Computed values

When the (312̄) Fe₃Pd₈ surface (C2/m) (slab: large) is calculated with RPBE, the adsorption energy of O by RPBE is 0.30 eV, the adsorption energy of CO by RPBE is -0.99 eV and the adsorption energy of O less that of CO by RPBE is 1.283 eV.

When the (011) PbAl₂O₄ surface (Ama2) is calculated with r²SCAN, the surface energy is 1.22 J/m2.

We ran r²SCAN on K₂NaFeO₃ (Cmme) and found that its density is 3.02 g/cm³, its energy above competing phases is -10 meV/atom and its cohesive energy is 3.95 eV/atom.

When Sr₅Nb₄O₁₅ (P3̄c1) is calculated with r²SCAN, the depth of the self-trapped electron's level is 0.96 eV and the electron self-trapping energy is 0.28 eV.

When the (111) Pd₄AuB surface (C2/c) is calculated with r²SCAN, the surface energy is 1.47 J/m2.

When La3Ni3Zn (Cmcm) is calculated with r²SCAN+rVV10, the net moment is 0.00 μB/atom.

We ran r²SCAN on Mn3FeGe2 (Ibam) and found that its shear modulus is 28 GPa and its Young's modulus is 76 GPa.

When the (101) SrAuIn surface (Pnma) is calculated with r²SCAN, the surface energy is 0.61 J/m2.

We ran r²SCAN on Zr₂Ni₃Al₅ (R3m) and found that its energy of formation is -0.64 eV/atom.

We ran r²SCAN on V₄Cr₅ (I4/mmm) and found that its density is 6.73 g/cm³, its energy above competing phases is 55 meV/atom, its cohesive energy is 3.96 eV/atom and its states at Fermi level is 0.94 per eV per atom.

When Ga on Si's site in Be2Si2AsP3 (C2) is calculated with a hydrogen-like model (on r²SCAN's band mass) (remark: a hydrogen-like estimate), the defect's acceptor level, above the valence-band top is 0.06 eV and the defect's deepest level, from the nearer band edge is 0.06 eV.

When CaPb₇Zr₄Ti₄O₂₄ (Fmm2) is calculated with r²SCANh, the computed band gap with spin-orbit coupling is 3.30 eV, the density is 7.52 g/cm³ and the energy above competing phases is 46 meV/atom.

When the (111) AgBiOS surface (P4/nmm) is calculated with r²SCAN+rVV10, the surface energy is 0.82 J/m2.

When SrPtZn (Cmcm) is calculated with r²SCAN, the bulk modulus is 76 GPa.

When the (110) ordered Ge₀.₅Si₀.₅S₂ surface (I222) (slab: large) is calculated with the study of adsorption in HSE06+D4 (starting from r²SCAN's structures), the adsorption energy of CO by HSE06+D4 is -0.10 eV.

When the (101) BeHgSi₂P₄ surface (I4̄) is calculated with r²SCAN (remark: may be polar), the surface energy is 1.03 J/m2.